First-principles data

α-quartz silicon dioxide (P3$_{2}$21, No. 154), Al-F pair (Al$_\text{Si}$–F$_\text{O}$), charge -1, spin 1/2, about C1 symmetry, nucleus: O with 1 Si at 1.58 Å and 1 Al at 1.73 Å, 3.31 Å from the atom with the most spin by r2SCAN on HSE06 geometries (remark: this charge is never the stable one; in a test radical the isotropic part was over 25% off the all-electron value) => isotropic ¹⁷O hyperfine coupling a -47.9 MHz, axial ¹⁷O hyperfine coupling b (A∥ = a + 2b) -3.11 MHz